{"formula": "monoclinic HfO₂(-111) fluorinated to 18.3 F atoms/nm²", "case": "surface Hf atom (bonded to 3 O and 4 F, and to F of the adsorbate; 2.2 Å below the adsorbate-free surface's top heavy atom) beside intact adsorbed MoF6, coverage 0.76 per nm²", "xc": "r²SCAN ΔSCF on r²SCAN+rVV10 geometries", "remark": "its lab check passed, but had no case like this; the surface is metastable, as it has a lower form; a bond of the surface opens; less sure for a transition metal in a compound", "ΔEB(Hf 4f7/2) relative to the substrate line [eV]": 1.09, "Hf 4f7/2 CLS in the initial-state approximation, relative to the substrate peak [eV]": 0.83, "Hf 4f7/2 core-level shift from the substrate line (final-state part only) [eV]": 0.26}